When amorphous Sb54Se46 is calculated with r2SCAN+rVV10 (remark: a learned potential made the glass; this method failed its lab check; its conductivities tend to be low), the Allen-Feldman thermal conductivity at 300 K is 0.191 W/(m K) and the thermal diffusivity at 300 K is 0.145 mm²/s.

When amorphous Zn44Si30W20In6 oxide is calculated with r2SCAN+rVV10 (remark: a learned potential made the glass), the Cahill-Pohl minimum thermal conductivity at 300 K is 0.77 W/(m K), the Cahill-Pohl minimum thermal conductivity at high temperature is 0.83 W/(m K), the longitudinal speed of sound is 4.04 km/s and the transverse speed of sound is 2.19 km/s.